Simulation summary

According to GGA-PBEsol, Fe3Ir (#194) (biaxially strained by +3% in the (0001) plane) has a density of states within about 0.2 eV of the Fermi energy of 1.299 states/eV per atom, an E(ε) − E(0) of 39.45 meV/atom and an average in-plane stress (tensile positive) of 18.10 GPa.